Task: estimate the DFT (r2SCAN) result for a neutral vanadium vacancy defect in monoclinic SrV$_2$O$_5$ (P2$_1$/m, monoclinic) (32-atom cell).
Answer: largest shift of a host atom 1.225 Å

Task: estimate the DFT (r2SCAN) result for a neutral O interstitial in Hf4O (Pm-3m) (40-atom cell).
Answer: largest shift of a host atom 0.032 Å